DFT results

Formula	Space group	Case	Functional	Surface energy per unit area [J m⁻²]
Mg2BiN	R-3m, no. 166	(11-20) face, thickness t = 4.9 Å	PET-MAD-S 1.6 (machine-learned potential)	1.1